Task: estimate the r2SCAN result for B_C-B_Si in 3C-SiC (space group F-43m) (3C polytype, charge -1, C3v symmetry, atom: the defect's B nearest to Si, with 3 Si and 1 B as neighbours).
Answer: largest eigenvalue of the on-site force-constant matrix (all other atoms held fixed) 24.3 eV/Å², self-force constant along the middle principal axis with the rest of the lattice frozen 24.3 eV/Å² and minimum principal value of the onsite force-constant tensor Φii (all other atoms clamped) 11.8 eV/Å²

Task: estimate the r2SCAN result for Be_Ga-F_i in wurtzite GaN (charge 0, C1 symmetry, atom: the defect's Be, with 1 F and 3 N as neighbours).
Answer: largest eigenvalue of the on-site force-constant matrix (all other atoms held fixed) 14.8 eV/Å², self-force constant along the middle principal axis with the rest of the lattice frozen 12.6 eV/Å² and minimum principal value of the onsite force-constant tensor Φii (all other atoms clamped) 9.73 eV/Å²

Q: What does r2SCAN give for Al on Ge's site next to interstitial H in diamond-cubic Ge (space group Fd-3m) (at the measured lattice, charge 0, Cs symmetry, atom: the defect's Al, with 1 H and 3 Ge as neighbours) (remark: the cell may be too small)?
A: The largest eigenvalue of the on-site force-constant matrix (all other atoms held fixed) is 13.1 eV/Å², the self-force constant along the middle principal axis with the rest of the lattice frozen is 13.1 eV/Å² and the minimum principal value of the onsite force-constant tensor Φii (all other atoms clamped) is 8.05 eV/Å².

Q: What does r2SCAN give for S_N-N_i in w-AlN (charge 0, Cs symmetry, atom: the defect's S, with 1 N and 4 Al as neighbours)?
A: The largest eigenvalue of the on-site force-constant matrix (all other atoms held fixed) is 37.4 eV/Å², the self-force constant along the middle principal axis with the rest of the lattice frozen is 30.5 eV/Å² and the minimum principal value of the onsite force-constant tensor Φii (all other atoms clamped) is 4.15 eV/Å².

Task: estimate the r2SCAN result for N on O's site next to Si on In's site in bixbyite In2O3 (space group Ia-3) (charge +4, C1 symmetry, atom: the defect's N, with 2 O and 1 Si as neighbours) (remark: the defect has a further local mode, which wasn't calculated).
Answer: largest eigenvalue of the on-site force-constant matrix (all other atoms held fixed) 37.6 eV/Å², self-force constant along the middle principal axis with the rest of the lattice frozen 17.2 eV/Å² and minimum principal value of the onsite force-constant tensor Φii (all other atoms clamped) 14.1 eV/Å²

Task: estimate the r2SCAN result for an Al_Hf center in HfZrO4 (space group Pc) (polar orthorhombic phase, Hf and Zr in alternate (001) planes, charge -1, C1 symmetry, atom: the defect's Al, with 6 O as neighbours).
Answer: largest eigenvalue of the on-site force-constant matrix (all other atoms held fixed) 13.9 eV/Å², self-force constant along the middle principal axis with the rest of the lattice frozen 11.0 eV/Å² and minimum principal value of the onsite force-constant tensor Φii (all other atoms clamped) 10.7 eV/Å²

Q: What does r2SCAN give for Hf_Al-N_O in rhombohedral LaAlO3 (space group R-3c) (charge +2, C1 symmetry, atom: the defect's N, with 1 O, 1 Al, 1 Hf and 3 La as neighbours)?
A: The largest eigenvalue of the on-site force-constant matrix (all other atoms held fixed) is 32.6 eV/Å², the self-force constant along the middle principal axis with the rest of the lattice frozen is 12.3 eV/Å² and the minimum principal value of the onsite force-constant tensor Φii (all other atoms clamped) is 9.60 eV/Å².

Q: What does r2SCAN give for S on P's site next to interstitial H in zinc-blende InP (space group F-43m) (charge 0, C3v symmetry, atom: the defect's S, with 3 In as neighbours) (remark: the structure may be metastable in r2SCAN)?
A: The largest eigenvalue of the on-site force-constant matrix (all other atoms held fixed) is 7.33 eV/Å², the self-force constant along the middle principal axis with the rest of the lattice frozen is 7.31 eV/Å² and the minimum principal value of the onsite force-constant tensor Φii (all other atoms clamped) is 3.70 eV/Å².

Q: What does r2SCAN give for N_O-S_O in beta-Ga2O3 (space group C2/m) (charge +3, at a 3-fold site of O, C1 symmetry, atom: the defect's S, with 1 N, 1 O and 2 Ga as neighbours)?
A: The largest eigenvalue of the on-site force-constant matrix (all other atoms held fixed) is 37.2 eV/Å², the self-force constant along the middle principal axis with the rest of the lattice frozen is 26.1 eV/Å² and the minimum principal value of the onsite force-constant tensor Φii (all other atoms clamped) is 19.0 eV/Å².